Computed values

Fe2BC3 (space group Fmm2) by GGA-PBEsol → energy of formation 0.26 eV per atom